Simulation summary

oxygen vacancy (V_O) in amorphous gallium zinc oxide with Ga:Zn = 1:1, mean value over samples | HISS + transition-state theory with r2SCAN prefactors (remark: a learned potential made the glass; not checked against measurements) | log10 of the defect diffusion coefficient in cm²/s for charge state +2 at 100 °C: -27.7 | log10 of the defect diffusion coefficient in cm²/s for charge state +2 at 200 °C: -22.0 | log10 of the defect diffusion coefficient in cm²/s for charge state +2 at 300 °C: -18.3 | log10 of the defect diffusion coefficient in cm²/s for charge state +2 at 400 °C: -15.8
a-Ga-Zn-O (Ga:Zn = 2:1) containing an H_i defect, independent structural model 4 with 168 atoms | HSE06 + transition-state theory with r2SCAN prefactors (remark: a learned potential made the glass; the activation energy is too high, to judge by measurements) | log10 D (cm²/s) at 100 °C, EF at the CBM, with trapping in charge state -1: -19.6 | log10 D (cm²/s) at 200 °C, EF at the CBM, with trapping in charge state -1: -15.4 | log10 D (cm²/s) at 300 °C, EF at the CBM, with trapping in charge state -1: -12.8 | log10 D (cm²/s) at 400 °C, EF at the CBM, with trapping in charge state -1: -11.0
interstitial H in amorphous In-Ga-Zn oxide (In:Ga:Zn = 10:1:1), mean over samples | HSE06 (relaxed in HSE06) + transition-state theory with r2SCAN prefactors (remark: a learned potential made the glass; the activation energy is too high, to judge by measurements) | log10 D (cm²/s) at 100 °C, EF at the CBM, with trapping in charge state -1: -20.2 | log10 D (cm²/s) at 200 °C, EF at the CBM, with trapping in charge state -1: -16.2 | log10 D (cm²/s) at 300 °C, EF at the CBM, with trapping in charge state -1: -13.5 | log10 D (cm²/s) at 400 °C, EF at the CBM, with trapping in charge state -1: -11.6
H interstitial defect in a low-density amorphous InGaZnO4 network (5.24 g cm⁻³), independent structural model 6 with 168 atoms | HSE06 (relaxed in HSE06) + transition-state theory with r2SCAN prefactors (remark: a learned potential made the glass; the activation energy is too high, to judge by measurements) | log10 D (cm²/s) at 100 °C, EF at the CBM, with trapping in charge state -1: -20.9 | log10 D (cm²/s) at 200 °C, EF at the CBM, with trapping in charge state -1: -16.8 | log10 D (cm²/s) at 300 °C, EF at the CBM, with trapping in charge state -1: -14.1 | log10 D (cm²/s) at 400 °C, EF at the CBM, with trapping in charge state -1: -12.2
missing oxygen atom in amorphous In-Ga-Zn oxide with In, Ga and Zn in the atomic ratio 1:2:1, independent structural model 8 with 171 atoms | r2SCAN + transition-state theory (remark: a learned potential made the glass; not checked against measurements; corrected for the glass's own relaxation) | log10 of the defect diffusion coefficient in cm²/s for charge state +2 at 100 °C: -19.5 | log10 of the defect diffusion coefficient in cm²/s for charge state +2 at 200 °C: -15.7 | log10 of the defect diffusion coefficient in cm²/s for charge state +2 at 300 °C: -13.2 | log10 of the defect diffusion coefficient in cm²/s for charge state +2 at 400 °C: -11.5
missing oxygen atom in amorphous In-Ga-Zn oxide with In, Ga and Zn in the atomic ratio 5:1:6, independent structural model 3 with 162 atoms | HSE06 (relaxed in HSE06) + transition-state theory with r2SCAN prefactors (remark: a learned potential made the glass; not checked against measurements; the highest saddle's energy is only estimated; corrected for the glass's own relaxation) | log10 of the defect diffusion coefficient in cm²/s for charge state +2 at 100 °C: -22.2 | log10 of the defect diffusion coefficient in cm²/s for charge state +2 at 200 °C: -18.1 | log10 of the defect diffusion coefficient in cm²/s for charge state +2 at 300 °C: -15.4 | log10 of the defect diffusion coefficient in cm²/s for charge state +2 at 400 °C: -13.5
H at an interstitial site in amorphous In-Ga-Zn oxide (In:Ga:Zn = 2:3:1 at. ratio), independent structural model 4 with 174 atoms | HISS + transition-state theory with r2SCAN prefactors (remark: a learned potential made the glass; the activation energy is too high, to judge by measurements) | log10 of the defect diffusion coefficient in cm²/s for charge state +1 at 100 °C: -21.7 | log10 of the defect diffusion coefficient in cm²/s for charge state +1 at 200 °C: -17.4 | log10 of the defect diffusion coefficient in cm²/s for charge state +1 at 300 °C: -14.7 | log10 of the defect diffusion coefficient in cm²/s for charge state +1 at 400 °C: -12.7
interstitial H in amorphous In-Zn oxide (In:Zn = 5:1), 174-atom sample no. 7 | HSE06 + transition-state theory with r2SCAN prefactors (remark: a learned potential made the glass; the activation energy is too high, to judge by measurements) | log10 of the defect diffusion coefficient in cm²/s for charge state +1 at 100 °C: -16.9 | log10 of the defect diffusion coefficient in cm²/s for charge state +1 at 200 °C: -13.8 | log10 of the defect diffusion coefficient in cm²/s for charge state +1 at 300 °C: -11.8 | log10 of the defect diffusion coefficient in cm²/s for charge state +1 at 400 °C: -10.4